First-principles data

Q: What does DFT-r2SCAN give for HfZr$_{2}$Ni$_{4}$Ge$_{2}$Si$_{2}$ (space group Immm, No. 71)?
A: The density is 8.335 g/cm³, the mean distance to the nearest neighbour is 2.466 Å, the lattice constant a is 3.867 Å, the lattice constant b is 6.410 Å, the lattice constant c is 12.81 Å and the mean distance from Zr to its 6 nearest neighbours is 2.789 Å.

Q: What does DFT-PBEsol give for Sr$_{2}$Au$_{4}$Ga$_{3}$Al (space group P$\bar{4}$m2, No. 115)?
A: The density of states within about 0.4 eV of the Fermi level is 0.439 states/eV per atom.

Task: estimate the DFT-PBEsol result for a neutral O vacancy in La4Sn2O (space group P21/m) (28-atom cell).
Answer: density of states within about 0.4 eV of the Fermi level 0.897 states/eV per atom

Q: What does MVS give for the (110) surface of Hf5Pd3 (space group P4/mmm) (6.9 Å film)?
A: The density of states within about 0.2 eV of the Fermi level is 1.032 states/eV per atom.

Task: estimate the optB86b-vdW result for Cr$_{4}$Ni (010) (space group Fmmm, No. 69) (t$_{film}$ = 7.7 Å).
Answer: work function 5.0 eV

Q: What does DFT-r2SCAN give for the neutral hafnium self-interstitial in MgHfNi$_{2}$Bi$_{2}$ (space group Fdd2, No. 43) (supercell of 24 atoms) (remark: doubtful: the moment doesn't fit the electron count, so bands are partly filled on this k-mesh)?
A: The net spin moment of the cell is 1.824 μB and the largest spin moment on one atom is 0.544 μB.

Q: What does SCAN give for Cs$_{3}$Cl$_{2}$Br (11$\bar{2}$0) (space group P$\bar{3}$m1, No. 164) (t$_{film}$ = 12.4 Å)?
A: The electron affinity is 1.0 eV.

Task: estimate the HISS result for Sc$_{6}$MnAs$_{2}$ (space group P$\bar{6}$2m, No. 189).
Answer: density of states within about 0.4 eV of the Fermi level 0.543 states/eV per atom

Task: estimate the PET-MAD-S 1.6 (machine-learned potential) result for PbF$_{3}$ (space group Fm$\bar{3}$m, No. 225).
Answer: energy of formation -2.3 eV/atom

Q: What does rev-vdW-DF2 give for In$_{5}$Ga$_{3}$S$_{8}$ (space group Cm, No. 8)?
A: The density is 4.387 g/cm³, the mean distance to the nearest neighbour is 2.427 Å, the lattice constant a is 32.49 Å, the lattice constant b is 3.770 Å, the lattice constant c is 6.561 Å and the β of the conventional cell is 101.6 °.

Q: What does r²SCAN+SOC give for MgSc2In (space group Pmmm)?
A: The volume is 23 Å³/atom.

Task: estimate the HISS result for a (010) film of Mg2Zn3Al2 (about 10 Å thick (on the ordered crystal's own axes), with Cd for the outermost Mg).
Answer: work function 4.4 eV

Task: estimate the HISS+SOC result for a (110) film of YPdNiIn (about 9 Å thick).
Answer: calculated band gap 0.0 eV

Task: estimate the r²SCAN+SOC result for Pd$_{2}$AuZn$_{3}$ (space group P4/mmm, No. 123).
Answer: density of states within about 0.4 eV of the Fermi level 0.289 states/eV per atom

Task: estimate the DFT-HSE06 result for the (010) surface of TaNbN (space group P21/m) (9.3 Å film) (remark: doubtful: it includes the strain energy of another functional's geometry).
Answer: surface energy 2.9 J/m2

Q: What does rMS-RPBEl give for lutetium on the lanthanum site in LaY$_{2}$AlO$_{6}$ (space group Pmn2$_{1}$, No. 31) (site fraction 1/4) (remark: doubtful: it includes the strain energy of another functional's geometry)?
A: The substitution energy is -0.3 eV.

Q: What does PBEsol+D3 give for Ca$_{4}$H$_{3}$F$_{5}$ (space group P$\bar{4}$3m, No. 215)?
A: The bulk modulus is 69 GPa.

Q: What does DFT-HSE06 give for BaMgPF (space group P4/nmm, No. 129)?
A: The calculated smallest direct gap is 2.459 eV.

Q: What does DFT-HSE06 give for the neutral oxygen vacancy (site 3 of 4) in CdZn$_{6}$O$_{7}$ (space group Imm2, No. 44) (supercell of 28 atoms)?
A: The calculated widest gap near the Fermi level is 1.661 eV and the calculated gap between filled and empty levels is 1.661 eV.

Q: What does r²SCAN+SOC give for Ge substituting for Si in BeAg2SiS4 (space group I-4) (1 in 5)?
A: The calculated widest gap near the Fermi level is 2.389 eV and the calculated gap between filled and empty levels is 2.389 eV.

Task: estimate the LAK result for HfZr$_{3}$Se$_{8}$ (space group P1, No. 1).
Answer: hole mass (harmonic mean over directions) 0.337 m_e

Task: estimate the PBEsol+DMFT result for MnGa3 (space group Fmmm).
Answer: largest lasting moment of a d shell in the paramagnet 2.774 μB and largest instantaneous moment of a d shell 3.128 μB

Task: estimate the rVV10 result for Ti substituting for Ge in GeSb2Te4 (space group R3m) (1 in 7) (remark: doubtful: the moment doesn't fit the electron count, so bands are partly filled on this k-mesh).
Answer: net spin moment of the cell 1.536 μB and largest spin moment on one atom 0.943 μB

Task: estimate the rSCAN result for Ba$_{3}$Rh$_{2}$BiO$_{9}$ (space group P$\bar{3}$m1, No. 164).
Answer: calculated gap between filled and empty levels 0.000 eV